Computed values

| formula | symmetry | system | theory | result |
|---|---|---|---|---|
| tetragonal CaPd<sub>2</sub>In<sub>7</sub> | I4/mmm, no. 139 | (100) surface plane, 4.6 Å film | rev-vdW-DF2 | work function 4.1 eV |
| Li3CuCl4 | R3m | (11-20) surface, 9.5 Å film | HISS | calculated direct band gap 4.827 eV |
| rhombohedral Rb<sub>2</sub>AuCl | R-3m, no. 166 | (10-10) surface plane, 6.8 Å film | r2SCAN+D3(BJ) | surface energy γ 0.4 J/m2 |
| orthorhombic Ti<sub>6</sub>MoWSi<sub>8</sub> | Cmmm, no. 65 | - | MACE-MPA-0 (machine-learned potential) | bulk modulus 170 GPa |